* YGaCl6 (R-3), on the lattice of BiGaCl6: r2SCAN meta-GGA conduction-band effective mass 0.91 mₑ
* F<sub>6</sub>Li<sub>2</sub>Pb (P-31m, No. 162): DFT (PBEsol) conduction-band effective mass 0.83 mₑ
* SnGe5N8 (F-43m): rev-vdW-DF2 conduction-band effective mass 0.15 mₑ
* N<sub>2</sub>O (Pnma, No. 62): rev-vdW-DF2 conduction-band effective mass 1.88 mₑ
* CdF<sub>3</sub>Na (Pm-3m, No. 221): PBEsol+D3(BJ) conduction-band effective mass 0.47 mₑ
* C4H8N10O8 (P-1), at 4.5 GPa: HSE06+D3(BJ) (remark: doubtful) conduction-band effective mass 3.59 mₑ
* C<sub>5</sub>H<sub>5</sub>NO<sub>3</sub>S (P2<sub>1</sub>/c, No. 14), at p = 2 GPa: HSE06+D3(BJ) conduction-band effective mass 1.77 mₑ
* H<sub>7</sub>K<sub>3</sub>Si (P4/mbm, No. 127): r2SCAN meta-GGA (remark: doubtful) conduction-band effective mass 1.09 mₑ
* CaO<sub>4</sub>W (I4<sub>1</sub>/a, No. 88), +3% (100) biaxial strain: r2SCAN meta-GGA conduction-band effective mass 3.00 mₑ
* HgLi<sub>2</sub>Se<sub>4</sub>Si (I-42m, No. 121): vdW-DF2 conduction-band effective mass 0.14 mₑ
* AlGePS (P3m1, No. 156), cell parameters taken from AlPSiS: rSCAN conduction-band effective mass 0.50 mₑ
* HgMg<sub>5</sub>S<sub>4</sub>Se<sub>2</sub> (P3m1, No. 156): LAK conduction-band effective mass 0.29 mₑ
* AuCdF<sub>5</sub> (P-1, No. 2): HSE06 hybrid DFT conduction-band effective mass 1.75 mₑ
* C<sub>4</sub>Si<sub>3</sub> (C2/m, No. 12), strained +3% in shear between [100] and [010]: HSE06 hybrid DFT conduction-band effective mass 0.37 mₑ
* K2AgF3 (P-3m1): rSCAN conduction-band effective mass 0.71 mₑ
* C6I6 (P21/c): rVV10 conduction-band effective mass 0.59 mₑ